DFT results

- amorphous gallium-zinc oxide (1:2 Ga:Zn), O atom (bonded to 1 Ga and 2 Zn; 3.54 Å from the defect) at interstitial H (charge -1; as a hydroxyl; nearest metals Zn at 2.5 Å, Ga at 2.5 Å, Zn at 2.6 Å, Ga at 2.7 Å and Zn at 2.8 Å): HSE06 on r2SCAN geometries (remark: such values missed their lab check; a learned potential made the glass; it may ionize in a larger cell; metals trap two of the electrons, and in HSE06 such forms are almost never as stable as charge +1; the sign means little, as η is near 1) ¹⁷O quadrupole coupling C_Q (eQV_zz/h) 4.49 MHz
- bond scission of adsorbed CF3C(O)2CC(CF3)O that gives CF3C(O)CC(CF3)O* and O* on iridium (100): rev-vdW-DF2 (remark: not checked against measurements) reaction energy with each species adsorbed separately -0.58 eV